DFT results

1. Cu3Ga2Sc (No. 194), neutral H interstitial defect, 36-atom cell, from the pure elements: LDA (remark: doubtful: it includes the strain energy of another functional's geometry) defect formation energy -0.64 eV